First-principles data

Compound & Case & Method & Remark & Result \\
\hline
5-layer stack of WSe2 in AbA BcB CaC AbA BaB stacking & sites lettered from the bottom, anions in capitals & r2SCAN+rVV10 & not checked against measurements & calculated band gap 1.22 eV \\
monoclinic (P21/c) ZrO2 with Ce on 12.5% of the cation sites & clamped to the polar phase's (111) plane at +2% biaxial strain, in its own lowest orientation, one quasi-random Zr28Ce4O64 cell & DFT-PBEsol & not checked against measurements & calculated band gap (counting any defect levels) 2.23 eV \\
SrTiO$_{3}$ perovskite with 1 Sr on Ti sites and 1 oxygen vacancy per 8 f.u. & lowest arrangement found, stress-free, space group P1 & DD-PBE0 on r2SCAN+rVV10 geometries & not checked against measurements & calculated band gap 3.98 eV \\
polar Pca2₁ phase of ZrO$_{2}$ with 12.5 cat.% Ga and 12.5 cat.% Ta & stress-free, one quasi-random Zr24Ga4Ta4O64 cell & HSE06 on r2SCAN+rVV10 geometries & not checked against measurements & calculated band gap (counting any defect levels) 5.16 eV \\